DFT results

Crystal; Symmetry; Functional; V/N [A^3/atom]
tungsten molybdenum sulfide (W2MoS6); Cm; r2SCAN+D3(BJ); 17.9